Calculated properties

crystal; space group; theory; result
NiOsF6; R-3; r²SCAN+U; "quadrupole coupling size (Os) 915 MHz; highest NQR line (Os) 458 MHz"
C20H12Cl2HgN2; P2/c; r²SCAN+rVV10; "quadrupole coupling size (Hg) 294 MHz; highest NQR line (Hg) 149 MHz"